Simulation summary

Q: What does DFT-PBE give for Nb on the Sn site in tetragonal SrSnN2 in P4/nmm (sublattice concentration 1/8)?
A: The cell length a is 4.041 Å, the c is 8.376 Å, the doped-site bond distance d_avg, averaged over the 5 nearest neighbours is 2.076 Å and the per-atom volume change ΔV/V_0 is -0.153 %.